DFT results

a-SiO$_{2}$ terminated by OH at an areal density of 4.1 nm⁻², band of the bend of OH bonded to Si (the lower in wavenumber of 2 such; 3 modes per cell) at the reacting site before the step O-H* + O-Ru(C5H5)* → (O)2Ru* + CpH (earlier: RuCp2 binds at O-H and loses Cp as CpH), 1.5 nm² cell
functional: DFT-PBEsol
remark: not checked against measurements; one small patch, and a learned potential made the glass
infrared intensity (per cell, field normal to the surface): 87 km/mol